Compound  System  Functional  Remark  Result
the reaction CH3OH* → CH3* + OH* on Ir(111) precovered with 9.7 O per nm²  1.03 nm² cell  RPBE//rev-vdW-DF2  not checked against measurements; the layer rearranges into a higher form than its reference, and a lower one may exist; the search may have missed a lower arrangement of the layer  reaction energy (each species adsorbed separately) 0.81 eV
Rh–Cl bond scission of RhCl* to Rh* + Cl* over Rh(100)  -  rev-vdW-DF2  this method puts whole depositions too far uphill  reaction energy (each species adsorbed separately) -0.23 eV
otherwise hydrogen-terminated diamond (111)  reaction F* + H* → HF(g) (recombinative desorption) at two neighbouring top atoms (C-F and C-H), 0.88 nm² supercell  r2SCAN+rVV10  not checked against measurements; a structure isn't fully relaxed  reaction energy (to the separated products) 3.50 eV
reaction H2* + Cl* → HCl* + H* on Ni/Si-terminated NiSi(111) precovered with 6.9 Cl per nm²  surface cell area 1.16 nm²  r2SCAN+rVV10//rev-vdW-DF2  not checked against measurements; the layer rearranges into a higher form than its reference, and a lower one may exist  reaction energy (each species adsorbed separately) 0.52 eV
amorphous SiO2 of ordinary density, built by bond switching  reaction Si-O + H2 → Si-H + H-O of one molecule with one Si-O bond, at one 1.6 Å bond picked as typical, with the attacked Si bonded to 4 O, and the leaving O to 2 Si at an angle of 147° to the bond  PBE0-D3(BJ) on r2SCAN+rVV10 geometries  the same calculation in r2SCAN+rVV10 missed its lab check on reaction energies; the glass is a bond-switching model  reaction energy (from the free gas and the empty glass, negative if favourable) 1.39 eV
bare Si(111)-(2×2) surface with adatoms  reaction InCl3(g) → InCl2* + Cl* (dissociative adsorption; InCl2 goes to the Si rest atom and Cl to the Si adatom) at an adatom and the nearest rest atom (bare Si and bare Si), 1.54 nm² surface cell  RPBE//r2SCAN+rVV10  not checked against measurements  reaction energy (from the separated reactants to the product) -1.92 eV
β-Si3N4(0001) slab capped with 6.0 NH2/nm² and 6.0 NH/nm²  etch step (*N)2(*NH)SiF + HF(g) + H2O(g) → (*N)2SiF2···*NH2 + H2O(g) (HF adding across the Si-N back bond (to *NH), with H2O as the proton's relay; biaxially strained by -4%), 1.38 nm² surface cell  HSE06-D3(BJ)//r2SCAN+rVV10 with a CCSD(T) cluster correction  not checked against measurements; other bonds change too  reaction energy (from the separated reactants to the separated products) 0.45 eV; reaction energy (from the separated reactants to the adsorbed products, before desorption) 0.08 eV; desorption energy of the gaseous product 0.36 eV
MoOI4(ads) → MoOI3(ads) + I(ads) on tetragonal MoSi2(110) (Mo/Si termination)  -  r2SCAN+rVV10//rev-vdW-DF2  this method puts whole depositions too far uphill  reaction energy (each species adsorbed separately) -0.49 eV
otherwise H-covered Ge(001)-2×1  reaction Si2H5* + H* → SiH2* + SiH4(g) (elimination from an adsorbed fragment; the group's SiH3 leaves with the other site's H, and its Si atom bonds to that site) at the two atoms of one dimer (Ge-Si2H5 and Ge-H), 2.56 nm² cell  r2SCAN+rVV10  not checked against measurements  reaction energy (to the separated products) 1.19 eV; reaction energy (to the adsorbed products, before desorption) 0.95 eV; desorption energy of the gaseous product 0.24 eV
amorphous LaAlO3  reaction La-O + HCl → La-Cl + H-O of one molecule with one La-O bond, at one 2.28 Å bond picked for a low transition state, with the attacked La bonded to 6 O, and the leaving O to 3 La at angles of 103° and 114° to the bond  r2SCAN+rVV10  this method missed its lab check on reaction energies; a learned potential made the glass; other bonds change too; the search is unsure in glasses with a metal; the molecule falls apart with no barrier; the attacked bond doesn't fully break  reaction energy (from the free gas and the empty glass, negative if favourable) -1.29 eV
hydroxylated m-HfO2(-111) surface with 2.3 nm⁻² terminal and 2.3 nm⁻² bridging OH  reaction O-H* + NbCl5 → O-NbCl4* + HCl (first ligand exchange), 1.31 nm² supercell  HSE06-D3(BJ)//r2SCAN+rVV10  not checked against measurements; other bonds change too  reaction energy (from the separated reactants to the adsorbed products, before desorption) -2.56 eV
the reaction cyclo[CCHCHCHCH]* → cyclo[CCCHCHCH]* + H* on Si/Ti-terminated Ti5Si3(0001)  -  rev-vdW-DF2  not checked against measurements; the program warned about an electronic state  reaction energy (each species adsorbed separately) -1.62 eV
SiH3CH3* dissociation into SiH2CH3* and H* on the Si-terminated (112) surface of tetragonal WSi2 with 18.5 preadsorbed W atoms per nm²  surface cell area 1.24 nm²  RPBE//rev-vdW-DF2  not checked against measurements; an adsorbed state may be short-lived; it may split as it lands; the layer is metastable  reaction energy (each species adsorbed separately) -1.08 eV
cyclo[CCHCHCHCHCH]* → CHCHCHCHCHC* on Co(0001)  -  rev-vdW-DF2  not checked against measurements  reaction energy (each species adsorbed separately) -0.07 eV
the reaction MoF6* → MoF5* + F* on Mo(110) precovered with 23.2 B per nm²  1.12 nm² cell  optB88-vdW//rev-vdW-DF2  this method puts whole depositions too far uphill; a ligand has nearly left the adsorbed molecule  reaction energy (each species adsorbed separately) -1.55 eV
(-111) face of β-ZrF4  ligand transfer F* + In(CH3)3 → CH3* + InF(CH3)2, which hands CH3 to a top Zr atom (originally bonded to 6 F), 1.80 nm² surface cell  r2SCAN+rVV10  not checked against measurements  reaction energy (from the separated reactants to the separated products) 1.12 eV; reaction energy (from the separated reactants to the adsorbed products, before desorption) -1.08 eV; desorption energy of the gaseous product 2.20 eV